Calculated properties

The (100) surface plane of Sr4As2O [I4/mmm, no. 139] (9.7 Å thick) was studied in MACE-MPA-0 (machine-learned potential), where its γ_surf equals 0.6 J m⁻². The (010) surface plane of ordered Cd0.5Zn0.5O [Pmc21, no. 26] (6.0 Å thick) was studied in DFT (LDA) (remark: doubtful: it includes the strain energy of another functional's geometry), where its γ_surf equals 1.0 J m⁻². TiNbSi4 [F222, no. 22] was studied in PET-MAD-S 1.6 (machine-learned potential), where its volume equals 14 Å³ per atom. Within DFT-PBE, zinc-blende SiGe [F-43m] is found to have a calculated direct gap Eg,dir of 1.565 eV. A 2D sheet of ordered In0.5Ga0.5Se [P63mc, no. 186] (3L) was studied in HSE06@PBE, where its calculated direct gap Eg,dir equals 1.424 eV. A substitutional gallium impurity at the silicon site (GaSi) (site 2 of 6) in Si6C5Ge [Cm, no. 8] (x_Ga = 5.56%) was studied in DFT-PBE, where its lattice parameter a equals 10.90 Å, its lattice parameter b equals 3.159 Å, its c lattice constant equals 9.637 Å, its mean separation between the doped site and its nearest neighbour (NN) equals 1.981 Å and its relative change in volume per atom equals 0.335 %. A neutral vacant hafnium site (VHf) in ordered Hf0.5Ti0.5Si [Pmn21, no. 31] (supercell size: 32 atoms, reference: pure elements) was studied in DFT-PBEsol, where its formation enthalpy equals 3.9 eV. A neutral vacant lead site (VPb) (site 2 of 2) in Pb3Sn2S5 [C2/m, no. 12] (30 atoms per supercell) was studied in DFT-r2SCAN, where its average displacement of first-nearest-neighbor atoms away from the defect site equals 0.143 Å and its largest displacement of a host atom equals 0.183 Å. Within DFT-PBE, a neutral vacant molybdenum site (VMo) in MoAl2 [P4/mmm, no. 123] (biaxial ε∥ = +0.75% on (001), 48 atoms/cell) is found to have an average displacement of first-nearest-neighbor atoms away from the defect site of -0.044 Å and a largest displacement of a host atom of 0.104 Å. A sheet of SnPt2S3Se3 [Cm] (2 layers) was studied in SCAN (remark: doubtful), where its CBM depth below vacuum equals 4.7 eV. The (010) surface plane of ordered Hf0.5Zr0.5H2 [C2/m, no. 12] (3.5 Å thick) was studied in DFT-PBE, where its γ_surf equals 1.6 J m⁻². Within optB88-vdW, neutral antisite cobalt on the aluminum sublattice (CoAl) in CuCoAl2 [P4/mmm, no. 123] (32 atoms per supercell) is found to have a DOS near EF (about ±0.4 eV) of 0.487 states/eV per atom, a spin polarization ratio near the Fermi energy of -6.67 %, a total spin magnetic moment of the cell of 3.653 μ_B and a largest single-site spin moment (m_max) of 1.009 μ_B. Within PBE+D3(BJ), the (111) surface plane of cubic diamond (carbon) (H-capped slab of thickness 16.5 Å) (remark: doubtful) is found to have a calculated direct gap Eg,dir of 3.780 eV. Experiment gives bulk C (diamond, Fd-3m) a smallest direct gap of 7.3 eV. Within WC, the (100) surface plane of LiCoPO4 (lithium cobalt phosphate) [I-4, no. 82] (9.5 Å thick) is found to have a CBM depth below vacuum of 5.1 eV. Within DFT-r2SCAN, the (110) surface plane of RhAl3 [P4/mmm, no. 123] (8.1 Å thick) is found to have a work function φ of 4.6 eV. The (10-10) surface plane of Rb2SnF6 (rubidium hexafluorostannate) [P-3m1, no. 164] (10.7 Å thick) was studied in HSE06@PBE, where its ionisation energy equals 9.3 eV.